Q: What does DFT-r2SCAN give for SrMoO3 (strontium molybdate(IV)) (space group Imma)?
A: The magnetic moment is 0.00 μB per atom.

Task: estimate the DFT-r2SCAN result for PbCd2O4 (space group Pbam).
Answer: magnetic moment 0.00 μB per atom

Task: estimate the DFT-r2SCAN result for hexagonal dysprosium indate (remark: 4f moments left out).
Answer: magnetic moment 0.00 μB per atom

Q: What does DFT-r2SCAN give for Ti2CuSb3 (space group P-4m2) (remark: the magnetic order is undecided)?
A: The magnetic moment is 0.07 μB per atom.

Task: estimate the DFT-r2SCAN result for Cu3GaS4 (space group Pmn21).
Answer: magnetic moment 0.00 μB per atom

Task: estimate the r2SCAN+rVV10 result for TiAl2 (space group Cmmm).
Answer: magnetic moment 0.00 μB per atom

Q: What does r2SCAN+rVV10 give for AgGaTe2 (silver gallium telluride) (space group P-4m2)?
A: The magnetic moment is 0.00 μB per atom.

Task: estimate the r2SCAN+U result for monoclinic ferric phosphate.
Answer: magnetic moment 0.00 μB per atom

Task: estimate the DFT-r2SCAN result for CeNb2N4 (space group Pnma).
Answer: magnetic moment 0.00 μB per atom

Q: What does DFT-r2SCAN give for beta-NiZn (space group Pm-3m) (nonmagnetic calculation)?
A: The magnetic moment is 0.00 μB per atom.

Q: What does DFT-r2SCAN give for double perovskite Sr2MgUO6?
A: The magnetic moment is 0.00 μB per atom.

Q: What does DFT-HSE06 give for CdZn3O4 (space group Pmn2_1)?
A: The magnetic moment is 0.00 μB per atom.

Q: What does DFT-PBEsol give for Ba3In2Sn3 (space group Cmcm)?
A: The magnetic moment is 0.00 μB per atom.

Task: estimate the DFT-r2SCAN result for WFe3Al2 (space group Cmmm).
Answer: magnetic moment 0.00 μB per atom

Task: estimate the DFT-r2SCAN result for Cu6ZnGe (space group P-6m2).
Answer: magnetic moment 0.00 μB per atom

Q: What does r2SCAN+U give for NaV3O7 (space group Pnma)?
A: The magnetic moment is 0.00 μB per atom.

Q: What does DFT-r2SCAN give for PrCuAl2 (space group R-3m) (remark: 4f moments left out)?
A: The magnetic moment is 0.00 μB per atom.

Q: What does r2SCANh give for Hf7Ge(CN2)16 (space group C2)?
A: The magnetic moment is 0.00 μB per atom.

Task: estimate the r2SCAN+U result for SnV4O12 (space group C2).
Answer: magnetic moment 0.00 μB per atom

Task: estimate the DFT-HSE06 result for Li3NbO4 (lithium orthoniobate) (space group I-43m).
Answer: magnetic moment 0.00 μB per atom

Q: What does r2SCAN+rVV10 give for Mg3CdSe4 (space group P-43m)?
A: The magnetic moment is 0.00 μB per atom.

Q: What does r2SCAN+rVV10 give for In24WAs7Te24 (space group Cm) (remark: the magnetic order is undecided)?
A: The magnetic moment is 0.02 μB per atom.

Task: estimate the DFT-r2SCAN result for U4Ir7Ge6 (space group Im-3m).
Answer: magnetic moment 0.00 μB per atom

Q: What does DFT (LDA) give for Ac4GeTe3 (space group Cmmm)?
A: The magnetic moment is 0.00 μB per atom.